According to HSE06@PBE, cubic KLaZr₂O₆ (space group Fm3̄m) has a theoretical bandgap of 4.67 eV. At the revPBE level, TiGe (space group P4/nmm) shows a theoretical bandgap of 0.00 eV. At the GLLB-SC level, trigonal Zn₃S₂Te (space group P3m1) (+2% isotropic strain within the (0001) plane) shows a theoretical bandgap of 1.11 eV. At the HSE06@PBE level, monoclinic ordered WSe₁.₅S₀.₅ (space group Cm) (+1.6% isotropic strain within the (001) plane) shows a theoretical bandgap of 1.29 eV.